DFT results

According to r2SCAN+rVV10, HfSbTe [Immm, no. 71] has a principal EFG component Vzz at the Hf site of -11.2 ×10²¹ V/m², an EFG asymmetry parameter η at the Hf site of 0.89, a Hf quadrupolar coupling constant CQ (absolute value) of 911 MHz, a maximum hafnium nuclear quadrupole resonance (NQR) frequency of 179 MHz, a principal EFG component Vzz at the Sb site of 27.0 ×10²¹ V/m² and an EFG asymmetry parameter η at the Sb site of 0.34. According to DFT-r2SCAN, V4InGeN2 [P-6m2] has an average volume of vanadium atoms by Bader partitioning of 9.8 Å³, an average volume of indium atoms by Bader partitioning of 22.4 Å³, an average volume of germanium atoms by Bader partitioning of 19.4 Å³ and an average volume of nitrogen atoms by Bader partitioning of 10.3 Å³. At the DFT-r2SCAN level, O7RuSr3Ti [I4mm, no. 107] shows a paramagnetic Curie–Weiss temperature of 358 K. At the DFT-r2SCAN level, Al3Mo12Si [Pmmm, no. 47] shows an average interband contribution to Im(ε) in the 800–2500 nm range of 48. At the DFT-r2SCAN level, Al5CaRh [P4/mmm, no. 123] shows an ε1 at 633 nm of -4.9 and an optical dielectric constant (imaginary part, 633 nm) of 30. According to DFT-r2SCAN, Tm2Al3Si2 [C2/m] has an unscreened free-electron (Drude) plasma energy of 4.48 eV, a lowest principal unscreened plasma frequency of 4.03 eV, a lowest plasmon excitation energy of 15.99 eV, a solar-weighted absorptance of an optically thick sample of 41 %, a visible transmittance T_vis at a film thickness of 10 nm of 15 % and a hyperbolic bandwidth of 0.00 eV. At the DFT-r2SCAN level, Ti2Be17 [R-3m] (remark: metallic, and in good metals electrons carry most of the heat) shows a bulk-to-shear modulus ratio of 0.83, a longitudinal sound velocity vL of 11.7 km s⁻¹, a vt of 7.96 km s⁻¹, a mean sound velocity vm of 8.68 km s⁻¹, a θ_Debye of 1254 K and a κL,min of 3.6 W/mK. At the DFT-r2SCAN level, Y3Ni6Ga2 [Im-3m] shows a principal EFG component Vzz at the Ga site of 4.73 ×10²¹ V/m², an EFG asymmetry parameter η at the Ga site of 0.00, a Ga quadrupolar coupling constant CQ (absolute value) of 19.6 MHz and a maximum gallium nuclear quadrupole resonance (NQR) frequency of 9.78 MHz. According to DFT-r2SCAN, HfCoSi3 [Cmmm] has a B0 of 168 GPa. According to DFT-r2SCAN, CaSi6Y2 [P6/mmm, no. 191] has a reflectance at a wavelength of 450 nm of 61 %, a reflectance at a wavelength of 550 nm of 67 %, a reflectance at a wavelength of 633 nm of 71 % and a reflectance at a wavelength of 650 nm of 72 %. At the r2SCAN+U+rVV10 level, Br6CuTc [C2/m, no. 12] shows a ΔEf of -0.49 eV/atom. According to DFT-HSE06, Ag2K2SnTe4 [Fmm2, no. 42] has a theoretical E_gap of 0.99 eV.